Simulation summary

At the DFT-LDA level, ZrAgZn (space group P-62m) shows a formation enthalpy of -0.15 eV atom⁻¹.
At the BEEF-vdW level, monoclinic MnPtS₄ (space group C2/m) shows a formation enthalpy of -0.47 eV atom⁻¹.
According to r²SCAN+rVV10, TiVS2Se2 (space group P-3m1) has a formation enthalpy of -1.22 eV atom⁻¹.
According to DFT-LDA, hexagonal nickel monoselenide (space group P6₃/mmc) has a formation enthalpy of -0.30 eV atom⁻¹. In the lab, NiSe (phase not stated) shows a formation enthalpy of -14.7 kcal/mol (precipitated).
At the MACE-MPA-0 (machine-learned potential) level, orthorhombic Hf₂Ir₃Ni₃ (space group Pmmm) shows a formation enthalpy of -0.66 eV atom⁻¹.
At the PET-OMat-S (machine-learned potential) level, tetragonal Rh₅GaAs (space group P4/mmm) shows a formation enthalpy of -0.27 eV atom⁻¹.
According to RPA@PBEsol, orthorhombic VAl₂Fe (space group Cccm) (remark: doubtful: it includes the strain energy of another functional's geometry) has a formation enthalpy of -0.11 eV atom⁻¹.
At the r2SCAN meta-GGA level, tetragonal Pb₂SnZnTe₄ (space group P4/mmm) shows a formation enthalpy of -0.31 eV atom⁻¹.
According to DFT (PBEsol), orthorhombic Ni₅ZnAl₂ (space group Cmmm) has a formation enthalpy of -0.49 eV atom⁻¹.
At the PET-OMAD-S (machine-learned potential) level, cubic ZrAuIn (space group P4̄3m) shows a formation enthalpy of -0.28 eV atom⁻¹.
At the OFR2 level, Ni2In5 (space group C2/m) (remark: doubtful: it includes the strain energy of another functional's geometry) shows a formation enthalpy of 0.06 eV atom⁻¹.
At the DFT (PBEsol) level, rhombohedral CdCr₂TiO₆ (space group R3) shows a formation enthalpy of -2.11 eV atom⁻¹.
At the PET-OMat-S (machine-learned potential) level, Sc4RhCu2Al (space group R-3m) shows a formation enthalpy of -0.51 eV atom⁻¹.
According to r2SCAN meta-GGA, orthorhombic PtCo₃ (space group Imm2) has a formation enthalpy of -0.06 eV atom⁻¹.
At the vdW-DF-cx level, Cd3Hg3SSe5 (space group P3m1) shows a formation enthalpy of -0.41 eV atom⁻¹.
According to HSE06 hybrid DFT, NbMnGa (space group I4mm) (remark: doubtful: it includes the strain energy of another functional's geometry) has a formation enthalpy of 0.15 eV atom⁻¹.